Computed values

Ti-O bond breaking by H3PO4(aq) in TiO2 modeled as a Ti(OH)3-OTi(OH)3 cluster, 1 further explicit water, etchant at 1 mol/L, an alternative to the lowest path found, a path on which the metal first binds the new group; ωB97M-V/SMD//B3LYP-D4 (remark: this method missed its lab check; the metal has fewer neighbors than in many solids, so may react far more easily than its film; the metal may hold too few waters; ωB97M-V's barriers on metals are below measured ones; forms with a further bridge, which can be much lower, were left out); Gibbs energy barrier at 25 °C (largest rise from the reactants or any minimum reached first) 50.6 kJ/mol
the aqueous cleavage of the Si-O bond of Si(OH)F2-OSiH3 (a cluster model of SiO2) by HF, no further explicit waters, etchant at 1 mol/L, an alternative to the lowest path found, associative path; PBE0-D3(BJ)/SMD//B3LYP-D4 (remark: this method missed its lab check); Gibbs energy barrier at 25 °C (largest rise from the reactants or any minimum reached first) 99.7 kJ/mol